Calculated properties

α-cristobalite SiO2(101) with 4.9 NH2 per nm², Cl atom (in Cl5Si2; bonded to Si; one of 5 alike) of the adsorbed product of the step N-H* + Si2Cl6 → N-Si(SiCl3)Cl2* + HCl (SiCl3 = trichlorosilyl), coverage 0.61 per nm² by r2SCAN on r2SCAN+rVV10 geometries (remark: one of several forms of this termination; the surface is metastable, as it has a lower form; the product may have lower forms) => Cl Bader charge (ground state) -0.74 e, Bader atomic charge q(Cl) in the core-hole final state, hole charge counted 0.02 e, Bader electron gain ΔN of the adsorbate in response to core ionization (overestimates the transferred charge) 0.11, CLS_max − CLS_min for Cl 2p3/2 over like atoms (initial state) 0.23 eV
amorphous In-Ga mixed oxide with a molar In-to-Ga ratio of 1:2, O atom (neighbours Ga at 1.83 Å (which has 4 O), In at 2.07 Å (4 O), In at 2.13 Å (6 O)), melt-quench model no. 1, without defects, 1 eV smearing, energy calibration from the experimental ZnO peak position by r2SCAN with a full core hole (remark: such values missed their lab check; a learned potential made the glass) => O K-edge onset energy (σ = 0.25 Mb) 532.20 eV, centre of gravity of the oxygen K-edge X-ray absorption spectrum over 528–548 eV 538.30 eV, location of the 1st of 2 maxima in the O K-edge absorption cross-section 533.7 eV, O K-edge XAS peak position (peak 2 of 2) 536.8 eV
Si(100)-(2×1):H,OH with one of each on every dimer and all OH along the same edge of the row, N atom (in a molecule with no bond to the surface; bonded to 2 N; accepting an H bond from O) of intact adsorbed benzotriazole, surface concentration Γ = 0.85 nm⁻² by r2SCAN ΔSCF on r2SCAN+rVV10 geometries (remark: its lab check passed, but had no case like this; the surface is metastable, as it has a lower form; less sure, as electrons probably drifted into a level that the hole pulls down) => BE(N 1s) relative to E_vac of the surface prior to adsorption (single-line experimental calibration) 405.85 eV
a bilayer of HfSSe (S-Hf-Se from the bottom) on GaSe in AbbA CaB stacking, sites lettered from the bottom, anions in capitals, strained to a common lattice by HSE06-D3(BJ) on r2SCAN+rVV10 geometries (remark: not checked against measurements) => electrostatic potential jump from the vacuum below to the vacuum above -29.0 mV
CF2 adsorbed on bare tetragonal SrTiO3(001), TiO2-ended, coverage 0.83 per nm², reacted: split into CF (on O and Ti) and F (on Sr and Ti), 1 C-F bond opened by ωB97M-V//r2SCAN+rVV10 (remark: not checked against measurements; the real surface's reconstruction is left out; other products may be lower) => ΔE_ads, reactive, from the gas phase (exothermic < 0) -3.48 eV
non-crystalline Al2O3 layer over a non-crystalline InGa3Zn2O8 underlayer, O atom (bonded to 3 Al at 1.77 to 1.80 Å; 2.5 Å from the defect's centre; 3.7 Å into the amorphous Al2O3 from the interface) at interstitial O (charge -2; 2.8 Å into the amorphous Al2O3 from the interface) in a stack by PBEsol ΔSCF on HSE06 geometries (remark: atoms' shifts narrowly missed their lab check; one small model of the interface; includes a wider rearrangement of the stack) => O 1s BE shift (reference: mean peak position inside the amorphous Al2O3, defect absent) -1.41 eV, O 1s binding energy shift due to initial-state effects, relative to the line averaged over the interior of the amorphous Al2O3 before the defect is introduced -1.49 eV, O 1s binding energy shift arising from final-state effects, relative to the average line inside the amorphous Al2O3 in the absence of the defect 0.08 eV
the reaction SiHCl3* → SiCl3* + H* on Si-terminated tetragonal MoSi2(112) precovered with 1.8 C6H6 per nm², 1.65 nm² cell by harmonic transition-state theory on rev-vdW-DF2 (remark: this method missed its lab check on clean surfaces' barriers; only an estimate, as no saddle converged; may be too fast, as any rise to the separated fragments isn't counted) => 200 °C forward rate constant, log10(k/s⁻¹) 7.3, 300 °C forward rate constant, log10(k/s⁻¹) 8.1, 400 °C forward rate constant, log10(k/s⁻¹) 8.7
4H-silicon carbide, pair made of a Sc substitutional on Si and a vanadium substitutional on Si, lowest-energy configuration for each charge state by HSEsol (remark: not checked against measurements) => lowest eigenvalue of the elastic dipole tensor in charge state -1, with the Fermi level at the VBM (positive for lattice expansion) 16.9 eV, intermediate principal value of the elastic dipole tensor (positive = expansive) for charge state -1, Fermi level at the VBM 18.2 eV, maximum eigenvalue of the elastic dipole tensor P_ij for q = -1 and E_F = E_VBM (positive = expansive) 22.6 eV
cubic zinc selenide (ZnSe) (F-43m), V_Zn at the Se core of the 30° Shockley partial dislocation, Burgers vector 1/6⟨112⟩ on the (111) glide plane, line ∥ ⟨110⟩, lowest core energy found, defect spacing 16.0 Å along the line by HSE06 on r2SCAN geometries (remark: not checked against measurements) => most stable charge state at the dislocation core with the Fermi level at mid-gap 0.00 e, most stable charge state in the bulk with the Fermi level at mid-gap -2 e, charge transition level ε(0/-2) at the dislocation core, relative to the bulk VBM 1.85 eV, charge transition level ε(+1/0) in the bulk, relative to the VBM 0.02 eV, charge transition level ε(0/-1) in the bulk, relative to the VBM 0.30 eV, charge transition level ε(-1/-2) in the bulk, relative to the VBM 0.59 eV
am-Ga2O3, O atom (bonded to 3 Ga; 3.64 Å from the defect) (the lower in coupling of 2 such) at an O vacancy holding two H (charge +2; as one H on metal and a hydroxyl; the missing O was bonded to 3 Ga; nearest metals Ga at 1.9 Å, Ga at 2.3 Å, Ga at 2.5 Å, Ga at 2.7 Å and Ga at 2.9 Å) by LAK on r2SCAN geometries (remark: such values missed their lab check; a learned potential made the glass) => C_Q(¹⁷O) 4.54 MHz
transition state 2 of the aqueous-phase Si(OH)3-OSiH3 + H3PO4 reaction (Si–O scission, cluster model of SiO2), 4 further explicit waters, etchant at 1 mol/L, associative path; at this point: Si-O breaks and H transfer by B3LYP-D4/C-PCM => distance between the central Si and the leaving O 1.934 Å, imag. freq. (abs. value) 518 cm^-1
amorphous In-Zn mixed oxide with a molar In-to-Zn ratio of 2:1, In atom (bonded to 6 O; 3.89 Å from the defect) at an O vacancy holding two H (charge 0; as two H on metals; the missing O was bonded to 4 In; nearest metals In at 2.1 Å, In at 2.3 Å, In at 2.4 Å, In at 2.8 Å and Zn at 3.7 Å) by r2SCAN meta-GGA (remark: not checked against measurements; a learned potential made the glass; with the core hole its sign may differ) => initial-state In 1s core-level binding energy shift relative to the In average in the defect-free film 0.14 eV, In 1s binding energy shift in the initial-state approximation, relative to the same atom without the defect 0.00 eV